DFT results

KC2N2I (space group C2/m), neutral vacant N site (Va_N), 24-atom simulation cell by HSE (remark: doubtful) → calculated largest gap near EF 1.693 eV
Ge8SSe3Te4 (space group Pm), neutral S-on-Ge antisite (site 4 of 8), 32-atom cell by rVV10 → calculated largest gap near EF 0.300 eV, calculated energy gap between occupied and unoccupied states 0.300 eV
Cs2LiMnO4 (space group Cmc21), N substituting for O (site 2 of 3), 1 in 16 by r2SCAN+rVV10 (remark: doubtful) → calculated largest gap near EF 0.988 eV
Fr2AgBiI6 (space group Fm-3m), Pb-on-Bi substitution (Pb_Bi), 1 of 4 replaced by r²SCAN (remark: doubtful) → calculated largest gap near EF 0.827 eV
ordered In0.125Ga0.875P0.875As0.125 (space group Cm), neutral As antisite on the P site (As_P) (site 3 of 4), 32-atom simulation cell by DD-RSH-CAM → calculated largest gap near EF 2.076 eV, calculated energy gap between occupied and unoccupied states 2.076 eV
chalcopyrite CuGaS2, Li-on-Cu substitution (Li_Cu), 1 of 10 replaced by AM05 → calculated largest gap near EF 1.183 eV, calculated energy gap between occupied and unoccupied states 1.183 eV; vs observed: undoped CuGaS2 (chalcopyrite, I-42d): band gap = 2.43 eV (300 K)
ordered Sc0.5In0.5N (space group C2/c), Si-on-N substitution (Si_N) (next to 3 In and 3 Sc), 1 of 16 replaced by HSEsol → calculated largest gap near EF 0.408 eV, calculated energy gap between occupied and unoccupied states 0.000 eV
Hf3ZrO8 (space group C2/m), neutral O vacancy (site 3 of 3), 36-atom cell by DD-RSH-CAM → calculated largest gap near EF 3.622 eV, calculated energy gap between occupied and unoccupied states 2.834 eV